DFT results

We ran r2SCAN on Ba2ZrSnO6 (space group Fm-3m) (+1.2% shear strain between [001] and [110]) (remark: without LO-TO splitting) and found that its highest optical phonon frequency at Γ is 776 cm^-1.
We ran HSEsol on Ga2PSb (space group R3m) (on the lattice of In2PSb) and found that its theoretical E_g is 0.00 eV.
When Cd3S2Se (space group R3) is calculated with PBE+D3, the theoretical E_g is 0.88 eV.
When Cs2ClBr (space group P4/mmm) (+3.6% biaxial strain in the (001) plane) is calculated with PBEsol, the unit-cell parameter a is 4.303 Å, the c is 8.201 Å, the mass per unit volume is 4.169 g/cm^3, the ⟨d_NN⟩ is 3.651 Å, the shortest Cs nearest-neighbour distance is 3.632 Å and the longest Cs bond length in the first coordination shell is 4.303 Å.